DFT results

At the r2SCAN+rVV10 level, C5FeS5 (C2/c) shows a volume of 22.4 Å3/atom. At the HSE level, BiPO4 (I41/amd) shows a calculated electronic band gap of 5.94 eV. Measurements on BiPO4 (phase not stated) find a band gap of 4.2 eV (approximate value). At the r²SCAN level, rock-salt TaC (Fm-3m) ((001) plane strained biaxially by -0.8%) shows a lowest zone-center optical phonon frequency (negative if imaginary) of 525.3 cm-1. At the GGA-PBEsol level, Sc3As4 (I-43d) shows a calculated density of 5.486 g/cm3, a mean NN distance of 2.760 Å, an a of 8.073 Å and a mean Sc-site bond distance (CN = 8) of 2.795 Å. According to SevenNet-0 (machine-learned potential), Sn2Sb2O7 (C2/m) (remark: without LO-TO splitting) has a highest optical phonon frequency at Γ of 605 cm-1. At the GGA-PBEsol level, CsPtO6I (P312) (remark: doubtful) shows a harmonic mean of the directional hole effective masses of 6.415 mₑ. At the LDA level, SrGe2P2 (R-3m) (remark: doubtful: it includes the strain energy of another functional's geometry) shows an enthalpy of formation of -0.46 eV atom⁻¹. At the r2SCAN+rVV10 level, NiPtF2 (R-3m) ((0001) plane strained biaxially by +3.6%) shows a calculated electronic band gap of 0.00 eV.